{"compound": "Mg₂ThN₂(10-12)", "space_group": "P-3m1, No. 164", "method": "r²SCAN", "specific surface energy [J m⁻²]": 0.81}
{"compound": "Na2ZrF6", "space_group": "P-62m", "method": "PBEsol", "total magnetic moment per atom [μB/atom]": 0.00}
{"compound": "TlLaOF₂", "space_group": "P4/nmm, No. 129", "method": "HSE06", "calculated E_g [eV]": 3.52}
{"compound": "Ni5S8", "space_group": "F-43m", "method": "PBE", "enthalpy of formation [eV per atom]": -0.31}